First-principles data

| Crystal | Symmetry | Functional | Result |
|---|---|---|---|
| PrLiGe | P-62m, hexagonal | r2SCAN | 5d-projected electron count per Pr site in the occupied bands 2.1; occupied Pr 5d band centre relative to E<sub>F</sub> -1.70 eV; 4s-projected electron count per Ge site in the occupied bands 1.4; occupied Ge 4s band centre relative to E<sub>F</sub> -7.67 eV; 4p-projected electron count per Ge site in the occupied bands 3.4; occupied Ge 4p band centre relative to E<sub>F</sub> -1.41 eV |
| InZn<sub>2</sub>Ni<sub>3</sub> | P4/mmm, tetragonal | r2SCAN | 3d-projected electron count per Ni site in the occupied bands 9.0; occupied Ni 3d band centre relative to E<sub>F</sub> -1.76 eV; 3d-projected electron count per Zn site in the occupied bands 10; occupied Zn 3d band centre relative to E<sub>F</sub> -7.39 eV; 5s-projected electron count per In site in the occupied bands 1.1; occupied In 5s band centre relative to E<sub>F</sub> -6.89 eV |
| SnPt<sub>3</sub>Ba<sub>3</sub> | Cmcm, orthorhombic | r2SCAN | 5p-projected electron count per Sn site in the occupied bands 3.3; occupied Sn 5p band centre relative to E<sub>F</sub> -2.55 eV |
| Bi<sub>2</sub>LaO<sub>4</sub>Br | P4/mmm, tetragonal | r2SCAN | 5d-projected electron count per La site in the occupied bands 1.1; band center ε_5d − E<sub>VBM</sub> of occupied La states -2.61 eV; 4f-projected electron count per La site in the occupied bands 0.2; band center ε_4f − E<sub>VBM</sub> of occupied La states -1.39 eV; 6s-projected electron count per Bi site in the occupied bands 1.7; band center ε_6s − E<sub>VBM</sub> of occupied Bi states -8.31 eV |
| Au<sub>2</sub>BaSiSe<sub>3</sub>S | P1, triclinic | r2SCAN+rVV10 | 5p-projected electron count per Ba site in the occupied bands 6.0; band center ε_5p − E<sub>VBM</sub> of occupied Ba states -13.63 eV; 5d-projected electron count per Au site in the occupied bands 9.6; band center ε_5d − E<sub>VBM</sub> of occupied Au states -3.70 eV; 3p-projected electron count per Si site in the occupied bands 2.3; 4p-projected electron count per Se site in the occupied bands 4.7 |
| Ga<sub>4</sub>Sc<sub>3</sub>Y | P4/mmm, tetragonal | r2SCAN | 4d-projected electron count per Y site in the occupied bands 2.3; occupied Y 4d band centre relative to E<sub>F</sub> -2.56 eV; 3d-projected electron count per Sc site in the occupied bands 1.9; occupied Sc 3d band centre relative to E<sub>F</sub> -1.95 eV; 4s-projected electron count per Ga site in the occupied bands 1.2; occupied Ga 4s band centre relative to E<sub>F</sub> -6.74 eV |
| AlZrSc | P4/nmm, tetragonal | r2SCAN | 3d-projected electron count per Sc site in the occupied bands 1.9; occupied Sc 3d band centre relative to E<sub>F</sub> -1.21 eV; 4d-projected electron count per Zr site in the occupied bands 3.1; occupied Zr 4d band centre relative to E<sub>F</sub> -1.52 eV; 3p-projected electron count per Al site in the occupied bands 2.4; occupied Al 3p band centre relative to E<sub>F</sub> -2.51 eV |
| C<sub>17</sub>H<sub>15</sub>NO<sub>2</sub>S | P-1, triclinic | r2SCAN+rVV10 | 2p-projected electron count per N site in the occupied bands 3.7; band center ε_2p − E<sub>VBM</sub> of occupied N states -6.19 eV; 3p-projected electron count per S site in the occupied bands 3.9; band center ε_3p − E<sub>VBM</sub> of occupied S states -3.02 eV |
| Nb<sub>3</sub>TiN<sub>4</sub> | Pm-3m, cubic | r2SCAN | 3d-projected electron count per Ti site in the occupied bands 2.5; occupied Ti 3d band centre relative to E<sub>F</sub> -3.62 eV; 4d-projected electron count per Nb site in the occupied bands 3.5; occupied Nb 4d band centre relative to E<sub>F</sub> -4.55 eV; 2p-projected electron count per N site in the occupied bands 4.1; occupied N 2p band centre relative to E<sub>F</sub> -6.18 eV |
| Sr2PtAu3Ga4 | P-4m2 | r2SCAN | 5d-projected electron count per Pt site in the occupied bands 9.1; occupied Pt 5d band centre relative to E<sub>F</sub> -3.23 eV; 5d-projected electron count per Au site in the occupied bands 9.6; occupied Au 5d band centre relative to E<sub>F</sub> -5.17 eV; 4s-projected electron count per Ga site in the occupied bands 1.4; occupied Ga 4s band centre relative to E<sub>F</sub> -6.42 eV |
| CsRbBe2As2 | Cm | r2SCAN+rVV10 | 4p-projected electron count per As site in the occupied bands 4.0; band center ε_4p − E<sub>VBM</sub> of occupied As states -1.88 eV |
| CuPd<sub>3</sub>Ca<sub>2</sub> | R-3m, rhombohedral | r2SCAN | 4d-projected electron count per Pd site in the occupied bands 9.6; occupied Pd 4d band centre relative to E<sub>F</sub> -2.92 eV; 3d-projected electron count per Cu site in the occupied bands 9.8; occupied Cu 3d band centre relative to E<sub>F</sub> -2.65 eV |
| TlKGeTe<sub>2</sub>S | C2/m, monoclinic | r2SCAN+rVV10 | 3p-projected electron count per K site in the occupied bands 6.0; band center ε_3p − E<sub>VBM</sub> of occupied K states -13.92 eV; 6s-projected electron count per Tl site in the occupied bands 1.9; band center ε_6s − E<sub>VBM</sub> of occupied Tl states -4.67 eV; 6p-projected electron count per Tl site in the occupied bands 1.1; 4s-projected electron count per Ge site in the occupied bands 1.3 |
| SnCrAsO<sub>6</sub> | P4<sub>2</sub>nm, tetragonal | r2SCAN+U | 3d-projected electron count per Cr site in the occupied bands 4.0; band center ε_3d − E<sub>VBM</sub> of occupied Cr states -2.20 eV; 5s-projected electron count per Sn site in the occupied bands 0.6; band center ε_5s − E<sub>VBM</sub> of occupied Sn states -7.48 eV; 5p-projected electron count per Sn site in the occupied bands 0.9; band center ε_5p − E<sub>VBM</sub> of occupied Sn states -5.12 eV |
| FeSn3Te | Pm-3m | r2SCAN+rVV10 | 3d-projected electron count per Fe site in the occupied bands 7.2; band center ε_3d − E<sub>VBM</sub> of occupied Fe states -1.38 eV; 5s-projected electron count per Sn site in the occupied bands 1.6; band center ε_5s − E<sub>VBM</sub> of occupied Sn states -6.85 eV; 5p-projected electron count per Sn site in the occupied bands 2.2; 5s-projected electron count per Te site in the occupied bands 1.9 |
| K<sub>10</sub>O<sub>3</sub>I<sub>4</sub> | I4/mmm, tetragonal | r2SCAN+rVV10 | 3p-projected electron count per K site in the occupied bands 6.0; band center ε_3p − E<sub>VBM</sub> of occupied K states -14.10 eV; 2p-projected electron count per O site in the occupied bands 5.4; band center ε_2p − E<sub>VBM</sub> of occupied O states -0.46 eV; 5p-projected electron count per I site in the occupied bands 5.7; band center ε_5p − E<sub>VBM</sub> of occupied I states -3.72 eV |
| CuPt<sub>2</sub>Mg | Cmmm, orthorhombic | r2SCAN | 5d-projected electron count per Pt site in the occupied bands 9.3; occupied Pt 5d band centre relative to E<sub>F</sub> -3.10 eV; 3d-projected electron count per Cu site in the occupied bands 9.7; occupied Cu 3d band centre relative to E<sub>F</sub> -2.39 eV |
| Ti<sub>3</sub>Nd<sub>3</sub>O<sub>8</sub>Se<sub>2</sub> | P2<sub>1</sub>/m, monoclinic | r2SCAN+U | 5d-projected electron count per Nd site in the occupied bands 1.3; band center ε_5d − E<sub>VBM</sub> of occupied Nd states -4.29 eV; 3d-projected electron count per Ti site in the occupied bands 2.0; band center ε_3d − E<sub>VBM</sub> of occupied Ti states -5.11 eV; 2p-projected electron count per O site in the occupied bands 4.9; band center ε_2p − E<sub>VBM</sub> of occupied O states -4.93 eV |
| Y2NiMnO6 | P21/c | r2SCAN+U | 2p-projected electron count per O site in the occupied bands 5.0; band center ε_2p − E<sub>VBM</sub> of occupied O states -2.68 eV |
| InPtRh<sub>2</sub> | I4/mmm, tetragonal | r2SCAN | 4d-projected electron count per Rh site in the occupied bands 8.3; occupied Rh 4d band centre relative to E<sub>F</sub> -2.36 eV; 5d-projected electron count per Pt site in the occupied bands 8.9; occupied Pt 5d band centre relative to E<sub>F</sub> -3.51 eV; 5s-projected electron count per In site in the occupied bands 1.1; occupied In 5s band centre relative to E<sub>F</sub> -6.62 eV |
| MgBaSb<sub>2</sub> | P4/nmm, tetragonal | r2SCAN+rVV10 | 5p-projected electron count per Ba site in the occupied bands 6.0; occupied Ba 5p band centre relative to E<sub>F</sub> -13.60 eV; 5s-projected electron count per Sb site in the occupied bands 1.8; occupied Sb 5s band centre relative to E<sub>F</sub> -8.93 eV; 5p-projected electron count per Sb site in the occupied bands 4.3; occupied Sb 5p band centre relative to E<sub>F</sub> -2.13 eV |
| Pt<sub>2</sub>Mg<sub>4</sub>Ca | P4<sub>2</sub>/mnm, tetragonal | r2SCAN | 5d-projected electron count per Pt site in the occupied bands 9.5; occupied Pt 5d band centre relative to E<sub>F</sub> -3.18 eV |
| K<sub>3</sub>TmP<sub>2</sub>O<sub>8</sub> | P2<sub>1</sub>/m, monoclinic | r2SCAN | 3p-projected electron count per K site in the occupied bands 6.0; band center ε_3p − E<sub>VBM</sub> of occupied K states -11.41 eV; 5d-projected electron count per Tm site in the occupied bands 1.2; band center ε_5d − E<sub>VBM</sub> of occupied Tm states -3.46 eV; 3p-projected electron count per P site in the occupied bands 1.1; band center ε_3p − E<sub>VBM</sub> of occupied P states -4.76 eV |
| Ga<sub>4</sub>Co<sub>3</sub> | C2/m, monoclinic | r2SCAN | 3d-projected electron count per Co site in the occupied bands 7.9; occupied Co 3d band centre relative to E<sub>F</sub> -2.18 eV; 4s-projected electron count per Ga site in the occupied bands 1.1; occupied Ga 4s band centre relative to E<sub>F</sub> -6.88 eV; 4p-projected electron count per Ga site in the occupied bands 2.2; occupied Ga 4p band centre relative to E<sub>F</sub> -4.29 eV |
| Au<sub>3</sub>NiY<sub>4</sub> | Pmm2, orthorhombic | r2SCAN | 4d-projected electron count per Y site in the occupied bands 2.1; occupied Y 4d band centre relative to E<sub>F</sub> -2.25 eV; 3d-projected electron count per Ni site in the occupied bands 8.9; occupied Ni 3d band centre relative to E<sub>F</sub> -1.67 eV; 5d-projected electron count per Au site in the occupied bands 9.5; occupied Au 5d band centre relative to E<sub>F</sub> -5.28 eV |
| IrMn<sub>5</sub> | Amm2, orthorhombic | r2SCAN | 3d-projected electron count per Mn site in the occupied bands 5.6; occupied Mn 3d band centre relative to E<sub>F</sub> -3.27 eV; 5d-projected electron count per Ir site in the occupied bands 8.2; occupied Ir 5d band centre relative to E<sub>F</sub> -3.15 eV |
| Sc<sub>8</sub>CP<sub>3</sub>S<sub>3</sub> | R-3m, rhombohedral | r2SCAN | 3p-projected electron count per S site in the occupied bands 4.8; occupied S 3p band centre relative to E<sub>F</sub> -5.19 eV |
| lutetium calcium oxyborate | Cm, monoclinic | r2SCAN | 5d-projected electron count per Lu site in the occupied bands 1.2; band center ε_5d − E<sub>VBM</sub> of occupied Lu states -2.37 eV; 4f-projected electron count per Lu site in the occupied bands 14; band center ε_4f − E<sub>VBM</sub> of occupied Lu states -1.64 eV; 2p-projected electron count per B site in the occupied bands 1.1; band center ε_2p − E<sub>VBM</sub> of occupied B states -4.13 eV |
| Ru<sub>3</sub>Lu<sub>2</sub>Si<sub>5</sub> | P4/mnc, tetragonal | r2SCAN | 3p-projected electron count per Si site in the occupied bands 2.7; occupied Si 3p band centre relative to E<sub>F</sub> -4.16 eV |
| AuPt<sub>4</sub>Y<sub>2</sub>Si<sub>3</sub> | P-4m2, tetragonal | r2SCAN | 4d-projected electron count per Y site in the occupied bands 2.0; occupied Y 4d band centre relative to E<sub>F</sub> -3.07 eV; 5d-projected electron count per Pt site in the occupied bands 9.0; occupied Pt 5d band centre relative to E<sub>F</sub> -4.24 eV; 5d-projected electron count per Au site in the occupied bands 9.6; occupied Au 5d band centre relative to E<sub>F</sub> -4.95 eV |
| Pd<sub>5</sub>Y<sub>4</sub>Sr | P4/mmm, tetragonal | r2SCAN | 4d-projected electron count per Y site in the occupied bands 2.0; occupied Y 4d band centre relative to E<sub>F</sub> -2.47 eV; 4d-projected electron count per Pd site in the occupied bands 9.3; occupied Pd 4d band centre relative to E<sub>F</sub> -3.31 eV |
| Al<sub>6</sub>Pd<sub>5</sub>La<sub>3</sub> | Pmmn, orthorhombic | r2SCAN | 3p-projected electron count per Al site in the occupied bands 2.1; occupied Al 3p band centre relative to E<sub>F</sub> -2.87 eV |